Within rev-vdW-DF2, the reaction Rh(C2H4)2(Cp)* → Rh(C2H4)2* + (Cp)* on Rh(211) precovered with 7.9 O per nm² (A = 1.78 nm²) (remark: this method missed its lab check on clean surfaces' barriers; the layer rearranges into a higher form than its reference, and a lower one may exist; only an estimate, as no saddle converged; the top lies below the separated reactants or products) is found to have an energy of the transition state relative to the gas-phase reactant of -1.07 eV. Within optB88-vdW//rev-vdW-DF2, the reaction SiH4* → SiH3* + H* on Ni/Si-terminated NiSi(111) precovered with 1.9 (Cp) per nm² (1.54 nm² cell) (remark: the same calculation in rev-vdW-DF2 missed its lab check on clean surfaces' barriers; the surface itself rearranges; any barrier to entering the layer is left out) is found to have an energy of the transition state relative to the gas-phase reactant of -0.22 eV.